- the gas-phase reaction BH2N(CH3)2 → BH2NCH3 + CH3: a collision-limit estimate on ωB97M-V//PBE0-D3(BJ) with Lindemann falloff (remark: not checked against measurements) upper bound on the rate constant as log10(k/s⁻¹), 300 °C, 100 Pa N2 -13.8